Computed values

rev-vdW-DF2 run on CH3C-precovered Rh(111) (4.0 CH3C per nm²) with adsorbed CHC, 1.01 nm² cell finished: shortest C–Rh bond length between adsorbate and surface = 1.93 Å, C–C bond length in the adsorbate = 1.39 Å, intramolecular C–H bond length of the adsorbed species = 1.09 Å